* Au$_{8}$La$_{2}$SrBa (Immm, No. 71): vdW-DF density of states within about 0.4 eV of the Fermi level 0.574 states/eV per atom
* CsNO$_{3}$ (R32, No. 155): r2SCAN meta-GGA mean electron effective mass 1.73 electron masses
* Sr$_{3}$Ra$_{3}$S$_{2}$O$_{4}$ (P$\bar{1}$, No. 2): GGA-PBEsol lowest optical phonon at the zone centre (negative if imaginary) -40.93 cm⁻¹, mean electronic relative permittivity 4.593, long-wavelength refractive index (mean over directions) 2.143
* HfSi$_{2}$GeO$_{8}$ (Immm, No. 71): LAK calculated smallest direct gap 3.627 eV
* Ni$_{2}$PdPtSi$_{2}$ (P4mm, No. 99): MACE-MPA-0 (machine-learned potential) shear modulus (Hill average) 46.77 GPa, Young's modulus (Hill average) 129.3 GPa, elastic constant C11 206.8 GPa, elastic constant C12 178.2 GPa, elastic constant C13 142.7 GPa, elastic constant C33 314.1 GPa
* AgCuLa$_{2}$Mg$_{2}$P$_{4}$ (Cm, No. 8): DFT-LDA calculated band gap 0.6 eV
* Gd1 La1 Mg2 Pt4 Sc4 (C2/m, #12): HSE06 hybrid DFT volume 21 Å³ per atom
* Nb$_{5}$Zr (Cmmm, No. 65): SevenNet-0 (machine-learned potential) volume 19 Å³ per atom
* Z-phase CrNbN, uniaxial [001] strain of +1%: HSE06 hybrid DFT calculated band gap 0.0 eV
* AlPt (P4/nmm, No. 129): r2SCAN meta-GGA lattice constant a 4.022 Å, lattice constant c 3.654 Å, density 12.47 g/cm³, mean distance to the nearest neighbour 2.528 Å [lab value: AlPt (P213): density = 12.8 g/cm³ (X-ray)]
* Ni$_{5}$Co (P$\bar{6}$2m, No. 189): PBEsol+SOC density of states within about 0.2 eV of the Fermi level 1.517 states/eV per atom, largest spin moment on one atom 1.786 μB, largest orbital moment on one atom, in size 0.074 μB
* CuPt$_{3}$Mn$_{2}$ (P4/mmm, No. 123): BEEF-vdW density of states within about 0.4 eV of the Fermi level 0.575 states/eV per atom, largest spin moment on one atom 3.739 μB
* InAu$_{4}$Sc (Cmmm, No. 65): GGA-PBEsol density of states within about 0.2 eV of the Fermi level 0.339 states/eV per atom, shear modulus (Hill average) 39.27 GPa, Young's modulus (Hill average) 107.5 GPa, Drude plasma energy (mean over directions) 4.906 eV, resistivity times mean free path, ρλ (mean over directions) 14.68 10⁻¹⁶ Ω m², Poisson's ratio (Hill average) 0.369
* GaPdCaGe (R3m, No. 160): GGA-PBEsol lowest optical phonon at the zone centre (negative if imaginary) 103.3 cm⁻¹, resistivity from phonons at 300 K (in the basal plane) 26.94 μΩ cm, resistivity from phonons at 300 K (along c) 47.62 μΩ cm, electron-phonon coupling constant λ 0.664, electrons' mean free path at 300 K 4.824 nm
* MgSr$_{2}$Sb$_{2}$ (Cmc2$_{1}$, No. 36): AM05 mean electron effective mass 0.28 electron masses
* Ga$_{2}$In$_{2}$As$_{3}$Sb (Amm2, No. 38): PBEsol+D3(BJ) calculated band gap 0.0 eV